Relaxed structures from a DFT study of a regular Si-Ge bond near the interface of SiO2 on Ge(001)

They can include metastable forms and reference structures, such as a clean host or a free molecule. Learned potentials proposed many of the starting structures, and made any amorphous part.

A reaction's end (Ge96H5O71Si30, charge +1), relaxed in r2SCAN:
202
Lattice="11.3532 0 0 0 11.3532 0 -0.0758 -0.4005 28.642" pbc="T T T"
O 8.224 7.914 0.033
O 11.346 5.728 0.364
Ge 9.586 10.454 0.373
O 5.694 11.2 0.389
Ge 6.985 6.894 0.806
Ge 10.298 4.383 0.866
Ge 3.68 3.688 1.037
Ge 4.514 10.057 1.037
Ge 6.681 1.155 1.063
Ge 2.028 1.858 1.085
Ge 1.215 6.724 1.156
H 10.555 9.253 1.238
Ge 8.449 5.447 2.147
Ge 8.428 0.003 2.319
Ge 0.088 2.758 2.286
Ge 5.658 8.336 2.296
Ge 5.464 2.749 2.386
Ge 0.001 8.388 2.426
Ge 2.888 11.317 2.366
Ge 2.772 5.431 2.454
Ge 9.947 1.364 3.679
Ge 7.044 4.119 3.675
Ge 4.221 6.949 3.723
Ge 9.785 6.946 3.666
Ge 7.106 9.765 3.705
Ge 1.409 9.907 3.728
Ge 4.242 1.278 3.9
Ge 1.348 4.11 3.896
Ge 8.477 2.728 5.112
Ge 5.659 5.549 5.135
Ge 2.789 8.389 5.121
Ge 11.31 11.275 5.147
Ge 11.258 5.593 5.163
Ge 8.478 8.373 5.161
Ge 5.7 11.184 5.182
Ge 2.795 2.695 5.266
Ge 1.355 1.294 6.626
Ge 7.096 1.291 6.57
Ge 4.244 4.145 6.593
Ge 9.851 4.162 6.568
Ge 1.36 6.995 6.569
Ge 7.045 6.969 6.572
Ge 4.212 9.796 6.562
Ge 9.911 9.809 6.554
Ge 5.657 2.707 7.992
Ge 11.29 2.75 7.979
Ge 2.797 5.564 7.978
Ge 8.454 5.565 8.003
Ge 5.62 8.375 7.974
Ge 11.314 8.41 8.006
Ge 2.79 11.213 7.992
Ge 8.494 11.221 7.981
Ge 4.217 1.281 9.399
Ge 9.896 1.314 9.379
Ge 1.378 4.141 9.406
Ge 7.059 4.134 9.42
Ge 4.213 6.974 9.402
Ge 9.883 6.979 9.423
Ge 1.374 9.824 9.431
Ge 7.039 9.802 9.379
Ge 5.627 -0.148 10.811
Ge 11.302 -0.07 10.812
Ge 2.793 2.695 10.818
Ge 8.482 2.696 10.808
Ge 5.625 5.548 10.816
Ge 11.318 5.556 10.829
Ge 2.813 8.402 10.809
Ge 8.443 8.409 10.823
Ge 7.064 1.261 12.205
Ge 4.228 4.104 12.222
Ge 9.912 4.088 12.226
Ge 1.401 7.002 12.21
Ge 7.019 6.983 12.246
Ge 9.842 9.894 12.2
Ge 1.37 1.299 12.279
Ge 4.208 9.807 12.262
Ge -0.036 8.511 13.517
Ge 5.667 2.656 13.611
Ge 2.819 5.542 13.599
Ge 8.463 5.514 13.571
Ge 2.766 -0.155 13.693
Ge 8.423 -0.108 13.717
Ge 11.306 2.698 13.727
Ge 5.59 8.383 13.711
Ge 9.938 6.999 14.806
Ge 4.205 1.285 15.048
Ge 7.092 4.071 15.008
Ge 1.358 4.224 15.07
Ge 4.149 6.961 15.118
Ge 1.357 9.774 15.136
Ge 9.855 1.288 15.179
Ge 6.994 9.792 15.151
Ge 0.388 6.188 16.2
Ge 3.061 3.017 16.309
Ge 5.498 5.31 16.338
Ge 8.719 8.466 16.273
Ge 2.243 7.858 16.368
Ge 5.551 -0.109 16.528
Ge 8.798 3.078 16.454
Ge 11.023 10.934 16.525
H 9.875 4.148 16.616
O 9.984 9.544 16.833
O 4.227 4.215 16.916
O 6.666 0.974 17.371
O 10.854 6.046 17.742
O 2.443 2.318 17.826
O 6.502 5.691 17.762
O 8.306 7.661 17.778
H 2.534 8.177 17.831
O 4.596 10.435 17.81
O 8.365 2.728 18.145
O 5.737 8.107 18.097
O 11.262 0.02 18.233
Si 6.961 7.09 18.445
Si 7.041 1.932 18.624
O 1.273 4.505 18.703
Si 5.165 9.379 18.91
O 5.847 2.948 18.974
Si 2.195 3.252 19.12
Si 0.141 5.564 19.145
O 8.925 10.571 19.351
Si 10.53 10.725 19.535
O 3.542 3.883 19.717
O 11.057 9.229 19.844
O 6.371 10.005 19.761
O 0.806 6.845 19.881
O 4.026 8.846 19.907
O 7.274 1.102 19.984
Si 5.069 3.722 20.137
O 10.385 4.857 20.066
O 7.27 7.015 20.052
Si 7.612 10.9 20.226
O 1.531 2.406 20.326
O 5.595 5.209 20.391
Si 0.481 8.173 20.746
O 10.835 0.322 20.808
Si 6.873 5.846 21.112
O 9.547 2.592 21.208
O 8.057 4.76 21.234
Si 9.565 4.207 21.286
Si 3.383 8.385 21.308
O 1.844 8.869 21.284
O 3.36 6.763 21.463
O 5.17 3.002 21.587
O 1.651 4.542 21.833
O 7.844 10.64 21.799
Si 10.438 1.425 21.911
Si 1.598 2.894 21.876
O 11.033 7.683 22.076
Si 2.647 5.688 22.457
O 4.187 9.107 22.516
O 0.362 2.152 22.585
O 6.451 6.315 22.616
O 2.898 2.418 22.694
O 10.3 4.6 22.683
Si 4.252 3.276 22.896
O 9.653 0.672 23.114
Si 8.164 0.065 23.178
O 3.845 4.832 23.15
O 7.159 1.306 23.418
O 1.744 6.588 23.462
Si 0.333 7.402 23.536
O 4.846 0.145 23.581
Si 4.328 9.996 23.857
Si 9.906 5.131 24.147
O 8.314 5.3 24.119
Si 7.05 6.278 24.125
Si 5.777 1.283 24.247
O 5.065 2.726 24.162
O 0.567 8.837 24.235
O 10.651 6.538 24.42
O 7.937 10.361 24.387
O 7.537 7.778 24.45
O 2.881 10.142 24.543
O 5.451 9.329 24.827
Si 7.045 9.188 25.044
Si 1.601 9.503 25.263
O 10.238 4.125 25.378
O 6.139 5.723 25.372
O 6.08 1.034 25.829
O 8.306 2.455 26.072
O 0.809 10.628 26.14
O 2.145 8.342 26.256
Si 9.226 3.699 26.566
H 9.635 7.897 26.607
O 7.388 9.152 26.643
Si 6.889 2.071 26.773
Si 6.572 5.006 26.778
O 6.045 3.471 26.901
O 8.206 4.943 26.921
Si 8.595 8.479 27.476
Si 0.805 10.918 27.73
Si 2.382 8.416 27.842
O 9.978 3.252 27.922
O 1.713 0.858 28.054
O 6.005 5.843 28.059
O 7.248 1.452 28.215
O 3.878 8.916 28.173
H 3.965 3.671 28.254
O 10.706 -0.153 28.413
O 2.084 6.97 28.463
O 1.349 9.545 28.455

A reaction's end (Ge96H5O71Si30, charge +1), relaxed in HSE06:
202
Lattice="11.3532 0 0 0 11.3532 0 -0.0758 -0.4005 28.642" pbc="T T T"
O 10.939 0.077 0.053
O 8.127 8.141 0.189
O 11.334 5.716 0.368
O 5.675 11.182 0.364
Ge 10.306 4.364 0.864
Ge 6.988 6.921 0.867
Ge 6.689 1.113 1.016
Ge 10.064 10.171 0.952
Ge 2.055 1.843 1.111
Ge 3.705 3.672 1.057
Ge 1.22 6.722 1.109
Ge 4.543 10.02 1.051
Ge 8.482 5.457 2.155
Ge 0.093 2.735 2.286
Ge 11.322 8.459 2.264
Ge 8.397 11.298 2.317
Ge 5.498 2.708 2.389
Ge 2.76 5.429 2.444
Ge 5.652 8.323 2.367
Ge 2.907 11.287 2.375
Ge 9.837 6.985 3.626
Ge 9.938 1.334 3.67
Ge 7.057 4.114 3.663
Ge 4.199 6.925 3.748
Ge 1.403 9.862 3.702
Ge 7.103 9.75 3.758
Ge 4.255 1.259 3.905
Ge 1.344 4.102 3.892
Ge 8.479 2.716 5.105
Ge 5.66 5.527 5.132
Ge 11.255 5.601 5.142
Ge 2.775 8.38 5.127
Ge 11.317 11.246 5.126
Ge 8.507 8.354 5.163
Ge 5.695 11.175 5.211
Ge 2.798 2.685 5.254
Ge 1.356 1.276 6.609
Ge 7.099 1.286 6.576
Ge 4.245 4.129 6.591
Ge 9.86 4.158 6.551
Ge 1.354 6.982 6.572
Ge 7.054 6.951 6.562
Ge 4.202 9.777 6.569
Ge 9.918 9.8 6.557
Ge 5.655 2.696 7.994
Ge 11.291 2.737 7.963
Ge 8.454 5.545 7.997
Ge 2.795 5.551 7.972
Ge 5.624 8.359 7.966
Ge 11.312 8.396 8.009
Ge 2.783 11.2 7.989
Ge 8.497 11.211 7.981
Ge 4.211 1.268 9.395
Ge 9.896 1.309 9.374
Ge 1.375 4.127 9.397
Ge 7.056 4.124 9.42
Ge 4.212 6.961 9.396
Ge 9.876 6.965 9.419
Ge 1.368 9.814 9.432
Ge 7.035 9.792 9.373
Ge 11.296 -0.079 10.81
Ge 2.785 2.682 10.812
Ge 8.476 2.686 10.805
Ge 5.618 5.537 10.815
Ge 11.312 5.541 10.82
Ge 2.809 8.39 10.802
Ge 8.436 8.397 10.816
Ge 5.62 11.193 10.807
Ge 7.054 1.252 12.202
Ge 4.218 4.092 12.216
Ge 9.905 4.08 12.223
Ge 1.391 6.99 12.202
Ge 7.009 6.978 12.241
Ge 9.83 9.885 12.194
Ge 1.36 1.292 12.277
Ge 4.195 9.798 12.258
Ge 11.306 8.499 13.509
Ge 5.651 2.644 13.609
Ge 2.805 5.53 13.59
Ge 8.453 5.508 13.563
Ge 2.75 -0.165 13.691
Ge 8.413 -0.116 13.712
Ge 11.294 2.689 13.723
Ge 5.577 8.377 13.702
Ge 9.924 6.993 14.805
Ge 4.184 1.276 15.049
Ge 7.078 4.068 14.996
Ge 1.343 4.217 15.066
Ge 4.137 6.95 15.102
Ge 1.337 9.764 15.129
Ge 6.976 9.789 15.142
Ge 9.846 1.28 15.174
Ge 0.376 6.181 16.198
Ge 3.04 3.01 16.312
Ge 5.481 5.304 16.327
Ge 8.697 8.463 16.264
Ge 8.782 3.073 16.439
Ge 2.233 7.849 16.352
Ge 5.537 -0.112 16.53
Ge 11.005 10.921 16.525
H 9.865 4.143 16.593
O 9.937 9.562 16.824
O 4.216 4.203 16.884
O 6.637 0.986 17.366
O 10.854 6.057 17.745
O 2.414 2.341 17.835
O 6.465 5.698 17.754
O 8.264 7.657 17.758
H 2.529 8.166 17.816
O 4.598 10.435 17.817
O 8.335 2.736 18.124
O 5.704 8.101 18.133
O 11.259 0.001 18.229
Si 6.934 7.085 18.445
Si 7.02 1.94 18.614
O 1.238 4.51 18.734
Si 5.156 9.391 18.929
O 5.827 2.948 18.982
Si 2.184 3.273 19.13
Si 0.116 5.583 19.157
O 8.924 10.594 19.364
Si 10.527 10.739 19.542
O 3.534 3.93 19.683
O 6.376 10.011 19.76
O 0.771 6.862 19.904
O 4.021 8.892 19.945
O 11.032 9.244 19.874
O 7.263 1.112 19.971
O 7.269 7.001 20.046
Si 5.046 3.732 20.131
O 10.354 4.887 20.075
Si 7.606 10.916 20.225
O 1.567 2.421 20.355
O 5.592 5.206 20.402
O 10.84 0.351 20.801
Si 0.463 8.191 20.768
Si 6.867 5.846 21.114
O 9.548 2.612 21.212
Si 9.554 4.224 21.297
O 8.045 4.761 21.256
Si 3.363 8.423 21.332
O 1.825 8.894 21.285
O 3.349 6.802 21.489
O 5.106 3.006 21.578
O 1.656 4.563 21.849
O 7.826 10.665 21.799
Si 10.436 1.444 21.908
Si 1.597 2.917 21.9
O 11.036 7.717 22.114
Si 2.644 5.714 22.472
O 0.352 2.173 22.589
O 6.444 6.317 22.616
O 4.132 9.152 22.556
O 10.288 4.62 22.691
O 2.872 2.451 22.756
Si 4.233 3.305 22.906
O 9.641 0.688 23.103
Si 8.152 0.088 23.173
O 3.844 4.863 23.158
O 7.145 1.325 23.418
O 1.741 6.602 23.483
O 4.816 0.195 23.591
Si 0.339 7.421 23.567
Si 4.286 10.056 23.882
O 8.319 5.353 24.133
Si 7.04 6.305 24.122
Si 5.765 1.321 24.245
O 5.077 2.772 24.156
Si 9.905 5.152 24.155
O 0.579 8.84 24.291
O 10.659 6.549 24.442
O 7.487 7.821 24.417
O 7.919 10.39 24.384
O 2.848 10.223 24.584
O 5.421 9.391 24.841
Si 7.013 9.226 25.026
Si 1.61 9.512 25.315
O 10.231 4.137 25.378
O 6.154 5.758 25.388
O 6.057 1.083 25.827
O 8.286 2.487 26.067
O 2.248 8.349 26.245
O 0.778 10.558 26.252
Si 9.226 3.709 26.568
H 9.341 7.473 26.579
O 7.381 9.157 26.622
Si 6.872 2.11 26.771
Si 6.589 5.041 26.791
O 6.044 3.517 26.917
O 8.22 4.961 26.932
Si 8.493 8.327 27.415
Si 2.489 8.334 27.829
Si 0.887 10.847 27.839
O 9.968 3.247 27.919
H 9.492 9.392 27.945
O 1.747 0.831 28.083
O 6.071 5.911 28.065
O 7.22 1.481 28.204
O 3.989 8.756 28.224
H 3.979 3.644 28.266
O 2.091 6.886 28.382
O 1.522 9.485 28.494

A reaction's end (Ge96H5O71Si30, charge +1), relaxed in HSE06:
202
Lattice="11.3532 0 0 0 11.3532 0 -0.0758 -0.4005 28.642" pbc="T T T"
O 11.321 5.719 0.392
O 5.644 11.22 0.394
H 1.019 9.614 0.576
Ge 9.764 10.114 0.655
Ge 6.931 6.857 0.791
Ge 10.267 4.382 0.883
Ge 6.694 1.131 1.048
Ge 3.651 3.701 1.049
Ge 2.003 1.864 1.124
Ge 4.528 10.053 1.076
Ge 1.121 6.773 1.197
Ge 8.417 5.452 2.152
Ge 11.13 8.564 2.228
Ge 0.047 2.751 2.307
Ge 5.659 8.319 2.322
Ge 8.425 11.3 2.305
Ge 5.459 2.734 2.371
Ge 2.86 11.302 2.392
Ge 2.718 5.459 2.456
Ge 9.776 6.985 3.618
Ge 9.9 1.341 3.68
Ge 7.019 4.113 3.676
Ge 4.19 6.945 3.731
Ge 1.327 9.848 3.681
Ge 7.087 9.774 3.729
Ge 4.229 1.283 3.899
Ge 1.319 4.111 3.899
Ge 8.45 2.722 5.11
Ge 5.634 5.542 5.131
Ge 11.222 5.615 5.134
Ge 2.745 8.394 5.099
Ge 11.289 11.26 5.126
Ge 8.465 8.369 5.156
Ge 5.666 11.178 5.192
Ge 2.77 2.693 5.261
Ge 9.827 4.171 6.547
Ge 9.891 9.807 6.55
Ge 1.328 1.281 6.611
Ge 7.069 1.288 6.569
Ge 4.22 4.14 6.59
Ge 1.332 6.993 6.556
Ge 7.026 6.964 6.563
Ge 4.169 9.787 6.553
Ge 5.632 2.703 7.989
Ge 11.264 2.749 7.957
Ge 2.768 5.56 7.966
Ge 8.429 5.558 7.996
Ge 5.591 8.371 7.958
Ge 11.29 8.404 7.999
Ge 2.76 11.208 7.987
Ge 8.47 11.216 7.975
Ge 4.191 1.274 9.391
Ge 9.873 1.313 9.368
Ge 1.353 4.132 9.391
Ge 7.035 4.129 9.417
Ge 4.189 6.967 9.39
Ge 9.858 6.972 9.414
Ge 1.347 9.818 9.428
Ge 7.01 9.796 9.367
Ge 11.275 -0.075 10.805
Ge 2.768 2.689 10.806
Ge 8.458 2.691 10.801
Ge 5.599 5.544 10.811
Ge 11.294 5.546 10.816
Ge 2.788 8.394 10.799
Ge 8.416 8.402 10.809
Ge 5.602 11.199 10.804
Ge 7.039 1.256 12.2
Ge 4.203 4.095 12.214
Ge 9.89 4.082 12.218
Ge 1.377 6.989 12.198
Ge 6.995 6.981 12.239
Ge 9.812 9.885 12.189
Ge 1.348 1.294 12.268
Ge 4.182 9.799 12.253
Ge 11.29 8.495 13.502
Ge 5.639 2.649 13.61
Ge 2.793 5.532 13.59
Ge 8.441 5.511 13.56
Ge 2.739 -0.164 13.682
Ge 8.398 -0.116 13.707
Ge 11.285 2.691 13.716
Ge 5.565 8.381 13.703
Ge 9.915 6.989 14.806
Ge 4.175 1.272 15.045
Ge 7.072 4.071 14.997
Ge 1.333 4.215 15.066
Ge 4.129 6.949 15.102
Ge 1.328 9.758 15.113
Ge 6.965 9.793 15.146
Ge 9.841 1.273 15.161
Ge 0.369 6.178 16.202
Ge 3.035 3.005 16.307
Ge 5.476 5.306 16.334
Ge 2.224 7.85 16.348
Ge 8.687 8.46 16.263
Ge 8.788 3.07 16.423
Ge 5.531 -0.103 16.539
Ge 11 10.911 16.508
H 9.872 4.14 16.564
O 9.931 9.554 16.823
O 4.218 4.192 16.873
O 6.626 1.005 17.367
O 8.257 7.636 17.75
O 2.436 2.339 17.841
O 6.436 5.693 17.78
O 10.865 6.039 17.759
H 2.519 8.181 17.808
O 4.6 10.444 17.833
O 8.366 2.725 18.112
O 5.704 8.106 18.127
O 11.282 -0.011 18.207
Si 6.925 7.083 18.451
Si 7.046 1.944 18.616
O 1.265 4.503 18.75
Si 5.17 9.395 18.933
O 5.882 2.975 19.005
Si 2.227 3.275 19.136
Si 0.149 5.583 19.167
O 8.957 10.574 19.353
Si 10.558 10.742 19.529
O 3.578 3.948 19.668
O 6.405 10.009 19.744
O 0.818 6.874 19.882
O 11.087 9.262 19.894
O 7.301 1.102 19.961
O 4.054 8.893 19.97
O 10.401 4.906 20.115
O 7.26 7.015 20.052
Si 5.079 3.737 20.152
Si 7.64 10.905 20.212
O 1.636 2.409 20.364
O 5.618 5.2 20.484
O 10.857 0.386 20.764
Si 0.509 8.187 20.769
O 9.558 2.634 21.226
Si 6.896 5.879 21.154
Si 9.586 4.246 21.329
O 8.087 4.809 21.29
O 1.869 8.874 21.32
Si 3.408 8.4 21.354
O 3.386 6.779 21.495
O 5.102 2.968 21.577
O 7.865 10.646 21.784
Si 10.454 1.455 21.892
Si 1.632 2.904 21.907
O 1.695 4.549 21.852
O 11.07 7.681 22.098
Si 2.684 5.693 22.481
O 0.372 2.173 22.577
O 4.197 9.091 22.589
O 10.317 4.615 22.732
O 6.501 6.391 22.653
O 2.885 2.435 22.795
Si 4.257 3.276 22.921
O 9.683 0.672 23.083
Si 8.197 0.064 23.159
O 3.881 4.839 23.17
O 7.191 1.302 23.403
O 1.775 6.58 23.491
O 4.871 0.155 23.565
Si 0.37 7.395 23.552
Si 4.376 10.015 23.897
Si 5.812 1.284 24.23
O 5.114 2.73 24.155
Si 9.921 5.156 24.191
O 8.336 5.35 24.161
Si 7.067 6.318 24.173
O 0.627 8.837 24.239
O 7.989 10.364 24.366
O 10.692 6.551 24.454
O 7.545 7.8 24.566
O 2.934 10.178 24.605
O 5.505 9.391 24.886
Si 7.104 9.244 25.111
Si 1.651 9.5 25.261
O 10.232 4.149 25.423
O 6.135 5.727 25.386
O 6.103 1.016 25.807
O 8.308 2.449 26.078
O 2.205 8.324 26.24
O 0.831 10.58 26.172
Si 9.207 3.698 26.59
H 9.653 7.926 26.644
O 7.503 9.291 26.692
Si 6.885 2.061 26.761
Si 6.538 4.98 26.784
O 6.017 3.444 26.858
O 8.166 4.915 26.949
Si 8.633 8.5 27.545
Si 0.754 -0.381 27.718
Si 2.527 8.277 27.79
O 9.957 3.247 27.943
O 1.675 0.865 28.069
O 5.931 5.761 28.08
O 7.216 1.467 28.212
H 3.913 3.646 28.248
O 3.943 8.858 28.192
O 1.44 9.505 28.427
O 10.741 -0.353 28.528
O 2.064 6.936 28.473
O 8.043 7.426 28.573
